Calculated properties

Task: estimate the r²SCAN-D4//ωB97X-D3(BJ) result for the gas-phase dissociative ionization e⁻ + FeH2(CO)2 → FeH(CO)2⁺ + H + 2 e⁻ (remark: not checked against measurements; a ground state's spin is unsure; a structure keeps a stray imaginary mode).
Answer: thermochemical threshold at 0 K 10.23 eV

Task: estimate the B2GP-PLYP-D3(BJ)//ωB97X-D3(BJ) result for the gas-phase ion-pair formation e⁻ + ZrPhCl3 → ZrCl3⁻ + Ph⁺ + e⁻ (remark: not checked against measurements; a ground state's spin is unsure; spin-contaminated).
Answer: thermochemical threshold at 0 K 10.46 eV

Q: What does B2GP-PLYP-D3(BJ)//ωB97X-D3(BJ) give for the gas-phase dissociative electron attachment e⁻ + Mo(NtBu)2Me2 → Mo(NtBu)Me2 + NtBu⁻ (remark: not checked against measurements; the double hybrid and the other functionals disagree)?
A: The thermochemical threshold at 0 K is 5.50 eV.

Q: What does r²SCAN-D4//ωB97X-D3(BJ) give for the gas-phase ion-pair formation e⁻ + BHMe → BMe⁺ + H⁻ + e⁻ (remark: not checked against measurements)?
A: The thermochemical threshold at 0 K is 11.15 eV.

Task: estimate the ωB97M-V//ωB97X-D3(BJ) result for the gas-phase dissociative ionization e⁻ + InMe2(OMe) → InMe2⁺ + OCH3 + 2 e⁻ (remark: not checked against measurements).
Answer: thermochemical threshold at 0 K 9.17 eV

Q: What does CCSD(T)//ωB97X-D3(BJ) give for the gas-phase ion-pair formation e⁻ + InH(NMe3) → InH⁻ + NMe3⁺ + e⁻ (remark: not checked against measurements)?
A: The thermochemical threshold at 0 K is 8.08 eV.

Task: estimate the ωB97M-V//ωB97X-D3(BJ) result for the gas-phase dissociative ionization e⁻ + Me-amd → CH3NC(CH3)NCH2 + H⁺ + 2 e⁻ (parent molecule: the neutral radical of the N,N'-dimethylacetamidinato ligand) (remark: not checked against measurements).
Answer: thermochemical threshold at 0 K 15.18 eV

Task: estimate the ωB97M-V//ωB97X-D3(BJ) result for the gas-phase dissociative ionization e⁻ + AlMe2(CF3) → AlMe2 + CF3⁺ + 2 e⁻ (remark: not checked against measurements).
Answer: thermochemical threshold at 0 K 12.61 eV